According to ωB97M-V//r2SCAN+rVV10, the etch step CH3Cl(g) → CH3 (on 1 N) + Cl (on 1 Si) (CH3Cl breaking its C-Cl bond) on clean β-Si3N4(0001) (surface area of 1.50 nm² per cell) (remark: not checked against measurements; the surface is metastable, as it has a lower form) has an energy barrier from the adsorbed state of 1.11 eV, a TS energy relative to separated reactants of -0.05 eV and a reverse activation barrier, Ea,rev of 2.66 eV.